formula, case, functional, remark, result
SiCl adsorbate on the CoSi(100) slab with mixed Co–Si termination and a pre-existing O adlayer of 10.2 atoms/nm², cell cross-section 1.17 nm^2, rev-vdW-DF2, the surface itself rearranges; the layer rearranges into a lower form than its reference; an adsorbed state may be short-lived; may include a further rebuilding of the surface, shortest bond from adsorbate Si to surface Si 2.68 Å
an O vacancy with added NH near the interface of amorphous HfO2 on amorphous SiO2, 5.5 Å into the amorphous SiO2 from interface 1, HSE06 hybrid DFT, one site in one model; not checked against measurements, "passivation reaction energy (negative if exothermic) exchanging atoms with N2 molecules and H2 molecules (Fermi level at mid-gap of amorphous HfO2) -1.19 eV; passivation reaction energy (negative if exothermic) from NH3, releasing H2 (Fermi level at mid-gap of amorphous HfO2) -0.08 eV"
H at the Σ7 (321)[-111] symmetric tilt grain boundary in bcc W, "interstitial, 1.06 solute atoms per nm²", PBEsol + Landauer transport, the same calculation in r2SCAN missed its lab check on pure metals' clean boundaries; may not be converged, specific resistance added to the clean boundary's -0.020 fΩ m²; specific resistance 1.08 fΩ m²; mean electron reflection probability 49.8 %; Landauer conductance per area 0.4594 ×10¹⁵ S/m²
bare Pt(111), "ordered monolayer of the phosphonic acid C8H19O3P (R-PO(OH)2 → RPO3H* + ½ H2, R = octyl), 3.75 molecules per nm², 1 per cell", rev-vdW-DF2, not checked against measurements, "reaction energy per molecule (from the uncoated surface and the gas, negative if favourable) -1.44 eV; reaction energy per area (from the uncoated surface and the gas, negative if favourable) -5.4 eV/nm²; work function of the uncoated surface 5.99 eV"